DFT results

At the r2SCAN level, neutral As(Zn) in LaAuZnAs₂ (lanthanum gold zinc arsenide) in P3m1, no. 156 (45-site supercell) shows a DOS within ~0.4 eV of EF of 0.161 states/eV per atom.
According to r2SCAN, neutral V(Na) in NaGaAs (sodium gallium arsenide) in C2/m, no. 12 (36-site supercell) (remark: doubtful) has a cell spin magnetic moment of 0.000 μ_B and a largest atomic spin magnetic moment of 0.000 μ_B.
According to r2SCAN, a neutral P-on-Se antisite (6-fold site) in Zr5P2Se4 in C2/m (33-atom cell, from the pure elements) (remark: doubtful: it includes the strain energy of another functional's geometry) has a defect formation energy of -0.07 eV.
According to r2SCAN, intermetallic Ag₅Cu in P4/mmm, no. 123 has a DOS within ~0.2 eV of EF of 0.260 states/eV per atom.
According to PBEsol+U, Cr₂Si₂O₇ in C2/m, no. 12 (remark: not the ground state) has a largest atomic spin magnetic moment of 2.893 μ_B.
At the WC level, SrCuAs (strontium copper arsenide) in P6₃/mmc, no. 194 shows a DOS within ~0.2 eV of EF of 0.084 states/eV per atom.
At the PBEsol level, GdLaO2 in R-3m shows a lattice parameter along the a axis of 3.489 Å, a lattice constant c of 17.43 Å, a mass per unit volume of 8.900 g cm⁻³, a mean nearest-neighbour (NN) spacing of 2.432 Å and a mean bond length at the La site for 6-fold coordination of 2.599 Å.
According to r2SCAN+SOC, neutral V(Cu) in Heusler AlCu₂Hf in Fm3̄m, no. 225 (32-site supercell) has a DOS within ~0.4 eV of EF of 0.279 states/eV per atom.